DFT results

With r2SCAN+rVV10 on r2SCAN geometries, we obtain for the recoil ejection of Al from the surface of pristine (110) facet of RuAl (kick along the outward normal to the Al atom, which has 6 Al-Ru and 4 Al-Al bonds to the surface and lies 0.01 Å below the highest atom, 1.00 nm² cell at 0 K) (remark: not checked against measurements; r2SCAN probably overstates the slab's magnetism) a frozen-atom removal energy (to take neutral Al far away with every atom frozen) of 7.36 eV.